Computed values

According to MACE-MPA-0 (machine-learned potential), a neutral vacant sulfur site (Va_{S}) (next to 3 Mn) in Mn2SnS6 in No. 12 (27-atom cell, from the pure elements) (remark: doubtful: it includes the strain energy of another functional's geometry) has an energy of formation of 1.01 eV.